Computed values

According to rVV10, HfS2TaTe2 (P3m1, no. 156) has a minimum optical phonon frequency ω_min at the Γ point (imaginary modes negative) of 21.22 1/cm.
According to MACE-MPA-0 (machine-learned potential), Co2CuGa4Ir (R-3m, no. 166) (remark: without LO-TO splitting) has a highest-frequency Γ mode without LO–TO splitting of 205 1/cm.
According to LAK, Cd3ZnS2Se2 (P3m1) has a theoretical minimum direct band gap of 1.351 eV.
At the Stillinger-Weber (force field) level, ordered Cd0.5Zn0.5Se (P3m1, no. 156) (under biaxial strain of -1.2% in the (0001) plane) shows a minimum optical phonon frequency ω_min at the Γ point (imaginary modes negative) of 74.74 1/cm.
According to DFT-r2SCAN, Fe2NiPd3Pt2 (Amm2, no. 38) (-1.5% [010] uniaxial strain) (remark: doubtful) has a strain energy E_s of 2.576 meV atom⁻¹.
At the WC level, HfAu2 (I4/mmm) shows a formation energy per atom of -0.60 eV atom⁻¹.
At the MS2 level, CrPt (Pmma, no. 51) (under biaxial strain of -3% in the (001) plane) shows a magnetization M of 0.00 μ_B/atom.
According to SOGGA, InO4Ru (P21/c, no. 14) has a N(E) within ~0.4 eV of E_F of 0.609 states/eV per atom, a spin polarisation of the electronic states near the Fermi level of -3.72 % and a largest atomic spin magnetic moment of 0.795 μB.